DFT results

[r²SCAN] Ca₂PN₃ [Cmce, orthorhombic], T = 600 K: frequency at which the normalised accumulated lattice thermal conductivity for 100 nm crystallites reaches 50% = 112 cm⁻¹, frequency at which the normalised accumulated lattice thermal conductivity for 100 nm crystallites reaches 90% = 510 cm⁻¹
[r²SCAN] Cu2O3 [Fdd2], at 300 K: frequency at which the normalised accumulated lattice thermal conductivity for 100 nm crystallites reaches 50% = 110 cm⁻¹, frequency at which the normalised accumulated lattice thermal conductivity for 100 nm crystallites reaches 90% = 223 cm⁻¹
[r2SCAN+rVV10] samarium oxybromide (SmOBr) [P4/nmm, tetragonal], T = 600 K: frequency at which the normalised accumulated lattice thermal conductivity for 100 nm crystallites reaches 50% = 76 cm⁻¹, frequency at which the normalised accumulated lattice thermal conductivity for 100 nm crystallites reaches 90% = 428 cm⁻¹
[r²SCAN] Ba₂NbN₃ [C2/c, monoclinic], T = 600 K: frequency at which the normalised accumulated lattice thermal conductivity for 100 nm crystallites reaches 50% = 49 cm⁻¹, frequency at which the normalised accumulated lattice thermal conductivity for 100 nm crystallites reaches 90% = 387 cm⁻¹
[r2SCAN+rVV10] Sr₂CuO₂Br₂ [I4/mmm, tetragonal], T = 600 K: frequency at which the normalised accumulated lattice thermal conductivity for 100 nm crystallites reaches 50% = 76 cm⁻¹, frequency at which the normalised accumulated lattice thermal conductivity for 100 nm crystallites reaches 90% = 255 cm⁻¹
[r2SCAN+rVV10] Ba₄As₂S [I4̄2d, tetragonal], T = 600 K: frequency at which the normalised accumulated lattice thermal conductivity for 100 nm crystallites reaches 50% = 34 cm⁻¹, frequency at which the normalised accumulated lattice thermal conductivity for 100 nm crystallites reaches 90% = 91 cm⁻¹
[r²SCAN] Mg₂Te₃O₈ [C2/c, monoclinic], T = 600 K: frequency at which the normalised accumulated lattice thermal conductivity for 100 nm crystallites reaches 50% = 54 cm⁻¹, frequency at which the normalised accumulated lattice thermal conductivity for 100 nm crystallites reaches 90% = 306 cm⁻¹
[r²SCAN] PtAlCrO₆ [P4₂nm, tetragonal], T = 600 K: frequency at which the normalised accumulated lattice thermal conductivity for 100 nm crystallites reaches 50% = 108 cm⁻¹, frequency at which the normalised accumulated lattice thermal conductivity for 100 nm crystallites reaches 90% = 272 cm⁻¹
[r²SCAN] MgInAlO4 [P4122], at 300 K: frequency at which the normalised accumulated lattice thermal conductivity for 100 nm crystallites reaches 50% = 100 cm⁻¹, frequency at which the normalised accumulated lattice thermal conductivity for 100 nm crystallites reaches 90% = 266 cm⁻¹
[r²SCAN] BaUO2(PO4)F [P21/c], at 300 K: frequency at which the normalised accumulated lattice thermal conductivity for 100 nm crystallites reaches 50% = 45 cm⁻¹, frequency at which the normalised accumulated lattice thermal conductivity for 100 nm crystallites reaches 90% = 321 cm⁻¹
[r2SCAN+rVV10] Sr₅As₄ [Cmce, orthorhombic], T = 600 K: frequency at which the normalised accumulated lattice thermal conductivity for 100 nm crystallites reaches 50% = 44 cm⁻¹, frequency at which the normalised accumulated lattice thermal conductivity for 100 nm crystallites reaches 90% = 123 cm⁻¹
[r2SCAN+U] magnesium manganite (MgMn₂O₄) [I4₁/a, tetragonal], T = 600 K: frequency at which the normalised accumulated lattice thermal conductivity for 100 nm crystallites reaches 50% = 101 cm⁻¹, frequency at which the normalised accumulated lattice thermal conductivity for 100 nm crystallites reaches 90% = 296 cm⁻¹